Formula & Space group & System & Method & Ionization potential [eV] \\
\hline
Cu$_2$GeO$_3$ & No. 9 & (010) surface plane, 10.6 Å film & DFT-PBEsol & 6.14 \\
hexagonal BN & - & 2D slab, 2 layers & HSEsol & 6.67 \\
double perovskite Ca$_2$O$_6$SbSc & - & (010) surface plane, 11.3 Å film & DFT (LDA) & 6.52 \\
BeHgS$_4$Zn$_2$ & No. 160 & (11$\bar{2}$0) surface plane, 7.5 Å film & DFT-HSE06 & 6.60 \\